compound	symmetry	case	functional	result
Ba2GaSe	Cmcm	(001) surface, 9.1 Å film	r²SCAN	N(E) within ~0.2 eV of E_F 0.345 states/eV per atom
Ru3NiAl4	I4/mmm	Pt substituting for Ni, 1 in 4	GGA-PBEsol	substitutional energy -0.99 eV